{"formula": "NaBa₄Sb₃O", "sg": "I4/mcm", "xc": "r2SCAN+rVV10", "mean Na Bader volume [Å^3]": 12.2, "mean Ba Bader volume [Å^3]": 29.7, "mean Sb Bader volume [Å^3]": 53.8, "mean O Bader volume [Å^3]": 19.1}
{"formula": "Cs₂UBr₂Cl₄", "sg": "I4/mmm", "xc": "r2SCAN+U", "mean Cs Bader volume [Å^3]": 40.3, "mean U Bader volume [Å^3]": 19.0, "mean Br Bader volume [Å^3]": 41.1, "mean Cl Bader volume [Å^3]": 35.5}